Calculated properties

Calculations on the reaction RuO4 → RuO3* + O* at a full inhibitor layer of 2,2,6,6-tetramethyl-3,5-heptanedione (enol) (bound by Hthd → C11H19O2* + ½ H2; 1.7 per nm²) on pristine (100) surface of TiN (1.78 nm² surface unit cell, gas-phase pressure of 10 Pa) with transition-state theory on optB88-vdW//r2SCAN+rVV10 (remark: not checked against measurements; from a constrained structure, not a true saddle; its electronic state is in doubt; no saddle was found; with estimated vibrations) yield a log10 of the reaction probability at 250 °C of 0.0.